Computed values

CaUPt2Ge2 in Imm2, (121) surface
functional: r²SCAN
E_surf: 1.1 J/m^2

Cu2ZnSiSe2S2 in P1, temperature: 300, bands: hse06, carriers: holes, doping: 19
functional: r²SCAN's bands fitted to HSE06's (with spin-orbit coupling)
SOC-included HSE06 gap of the input bands: 2.38 eV

MgCd2Te3 in Cc
functional: HSEsol
formation energy from the elements: -0.7 eV/atom

MgV4O10 in P-1
functional: r²SCAN+U, quasi-harmonic to first order
r2SCAN+U mean linear CTE at 300 K: 8.0 ppm/K
r²SCAN+U average coefficient of linear thermal expansion between 300 and 1000 K: 9.5 ppm/K
thermodynamic Grüneisen parameter at 300 K from r2SCAN with a Hubbard U correction: 0.67
product of volumetric thermal expansion coefficient and isothermal bulk modulus at 300 K (r2SCAN+U): 1.63 MPa/K